Simulation summary

crystal; symmetry; functional; result
sodium mercury arsenide NaHg4As3; P4/mmm; PBE; electronic density of states near the Fermi level (within about 0.2 eV) 0.314 states/eV per atom
zinc cadmium telluride ZnCdTe2; P4/mmm; SCAN; "electronic density of states near the Fermi level (within about 0.2 eV) 0.450 states/eV per atom; mean Fermi speed 5.054 10⁵ m/s"